Formula & System & Method & Remark & Result \\
\hline
gas-phase ligand exchange between Rh(CH$_2$CHCH$_2$)(CO)$_2$ and Al(CH$_3$)$_3$ to form Rh(CH$_3$)(CO)$_2$ and Al(CH$_2$CHCH$_2$)(CH$_3$)$_2$ & - & PBE0-D3(BJ)//ωB97X-D3(BJ) & not checked against measurements & relative enthalpy ΔH of the singlet TS in step 1 of 2 at 298 K (separated reactants as zero) 20.4 kJ/mol \\
gas-phase reaction MoO$_2$Br$_2$ + N$_2$H$_4$ → MoO$_2$(NH$_2$NH)Br + HBr & - & CCSD(T)//ωB97X-D3(BJ) & the same calculation in ωB97M-V missed its lab check on activation energies; its basis overbinds saddles with such heavy atoms, so the barrier is probably too low & relative enthalpy ΔH of the singlet TS in step 1 of 2 at 298 K (separated reactants as zero) 6.7 kJ/mol \\
gas-phase protolysis Ru(C2H5)Cp(CO)2 + HCl → RuCpCl(CO)2 + C2H6 & - & ωB97M-V//ωB97X-D3(BJ) & this method missed its lab check on activation energies; one step's saddle wasn't found in DFT & relative enthalpy ΔH of the singlet TS in step 1 of 2 at 298 K (separated reactants as zero) 76.2 kJ/mol \\
the gas-phase ligand exchange Rh(hfac)(CO)2 + AlH3 → RhH(CO)2 + AlH2(hfac) & hfac: hexafluoroacetylacetonate & r2SCAN-D4//ωB97X-D3(BJ) & not checked against measurements & relative enthalpy ΔH of the singlet TS in step 2 of 2 at 298 K (separated reactants as zero) -122.8 kJ/mol \\